Calculations on a nanosheet of Ga2TeSe [P3m1] (1-layer) with r2SCAN+D3(BJ) (remark: doubtful) yield an IP of 5.7 eV.
Calculations on a (100) slab of TaPO5 (about 10 Å thick, orientation given in the ordered crystal's axes, with sulfur in place of the outermost oxygen) with HSE06@PBE yield an IP of 7.0 eV.
As measured, BaTe (cubic, Fm-3m) has an ionisation energy of 4.8 eV (298 K, photoelectric threshold). Calculations on the (110) surface plane of rock-salt BaTe [Fm-3m] (t_film = 12.3 Å) with HSE yield an IP of 4.3 eV.
With r²SCAN, we obtain for the (110) surface plane of Na3Cl2Br [I4/mmm] (t_film = 5.7 Å) an IP of 7.0 eV.